[HSE06-D3(BJ)//r2SCAN+rVV10 with a ωB97M-V cluster correction] Si(111), with one H on each top Si atom, etch step (*Si)GeBr3 + HCl(g) → *SiH + GeBr3Cl(g) (HCl breaking the last Ge-Si back bond), 1.15 nm² cell (remark: r2SCAN+rVV10 missed its lab check on barriers): activation barrier relative to the adsorbed reactants = 2.85 eV, TS energy relative to isolated reactants = 2.61 eV, reverse activation energy relative to the adsorbed products = 2.55 eV, overall barrier height (greatest energy of any state above any preceding one, desorption steps included) = 2.85 eV
[PBEsol + Boltzmann transport with a constant mean free path] Hf₃Ni₂Si₃ (Cmcm), r2SCAN-relaxed structure, a < b < c (remark: not checked against measurements): orbital magnetoresistance with the field perpendicular to the current (three-axis average, field × mean free path = 100 T nm) = 1.3 %, orbital magnetoresistance with the field perpendicular to the current (three-axis average, field × mean free path = 1000 T nm) = 23 %, orbital LMR at B × MFP = 100 T nm (mean of three axes) = 0.53 %, orbital LMR at B × MFP = 1000 T nm (mean of three axes) = 9.8 %
[RPBE//rev-vdW-DF2] atomic O on O-precovered Mo(110) (9.1 O/nm²), supercell area of 1.75 nm² (remark: the same calculation in rev-vdW-DF2 missed its lab check on clean surfaces): formation energy relative to H₂O(g) and H₂(g) = -0.86 eV
[r2SCAN+rVV10] hydrogenated amorphous silicon carbonitride (SiCN:H) with 39% H (modelled as Si36N22C28H54), one N2 molecule, at one cell's bottleneck, centred 1.94 Å from the nearest atom of the undisturbed glass, closest contact N to H 2.20 Å (remark: not checked against measurements; the glass is a bond-switching model; a lower path may be missing): Ea for permeation (highest transition state on the easiest route through the glass vs. the free gas) = 0.50 eV, energy barrier for diffusion along the easiest path through the glass (highest point minus lowest-energy site) = 0.65 eV, permeation-barrier zero-point correction ΔE_ZPE = 0.04 eV